SbTe2 (space group C2/m, #12); WC (remark: doubtful: it includes the strain energy of another functional's geometry); energy of formation: -0.04 eV/atom
CsNaO8BrCl (space group R3m, #160); MACE-MPA-0+D3(BJ) (machine-learned potential); energy of formation: -0.77 eV/atom
Ni2CuPb (space group Fm-3m, #225); LDA (remark: doubtful: it includes the strain energy of another functional's geometry); energy of formation: 0.17 eV/atom
Zr3S2Te2Se2 (space group P1, #1), P1 ordered phase, 40% dissimilar pairs; rev-vdW-DF2; energy of formation: -1.31 eV/atom
Sr2TiSnO6 (space group Fm-3m, #225); r2SCAN; energy of formation: -2.96 eV/atom
YInS3 (space group Cmc21, #36); r2SCAN (remark: doubtful: it includes the strain energy of another functional's geometry); energy of formation: -1.56 eV/atom
CsCrAs2S7 (space group C2); PBEsol (remark: not the ground state); energy of formation: -0.40 eV/atom
AlPbTe3 (space group P-31m, #162); LDA (remark: doubtful: it includes the strain energy of another functional's geometry); energy of formation: -0.11 eV/atom